DFT results

We ran PBEsol on tetragonal Al1 Br1 Cs2 F5 Na1 (I4mm) and found that its direction-averaged optical dielectric constant is 2.401, its long-wavelength refractive index n$_∞$ averaged over polarisation directions is 1.550 and its extraordinary minus ordinary refractive index is -0.029.